formula  system  method  remark  result
unsupported (100) nanosheet comprising 6 cationic layers of orthorhombic Pca21-HfO₂  polar axis along c, 3 H₂O adsorbed on each surface per 25 Å² cell  PBEsol on r²SCAN+rVV10 geometries  the same calculation in r2SCAN+rVV10 missed its lab check  γ_surf (mean of both faces, relative to the crystal and free H2O at 0 K) -0.59 J/m^2; ΔE per adsorbed H₂O with respect to the clean film (negative when adsorption is favored) -1.168 eV
free-standing ZrO₂ slab (parent phase: antipolar orthorhombic Pbca, orientation: (100), cation layers: 6)  NH₃ adsorbed on both surfaces at 2 per 27 Å² each, indexed to lattice parameters 10.1, 5.3 and 5.1 Å  one-shot HSE06 on r²SCAN+rVV10 orbitals and geometries  not checked against measurements  γ_surf (mean of both faces, relative to the crystal and free NH3 at 0 K) 0.59 J/m^2; total energy referenced to the bulk monoclinic (P21/c) crystal and isolated NH₃ molecules at T = 0 K 218.6 meV per cation; energy of the parent bulk crystal relative to the bulk monoclinic (P21/c) phase 54.5 meV per cation; ΔE per adsorbed NH₃ with respect to the clean film (negative when adsorption is favored) -0.974 eV